Within RPBE//r²SCAN+rVV10, the reaction C2F3O2* → CF3* + CO2 at a full inhibitor layer of CF3COOH (bound by CF3COOH → C2O2F3* + ½ H2; 5.6 per nm²) on clean TiN(100) surface (cell footprint 1.78 nm²) (remark: r2SCAN+rVV10 missed its lab check on layers' densities and losses; a higher saddle may lie on the way) is found to have an activation energy Ea of 3.21 eV.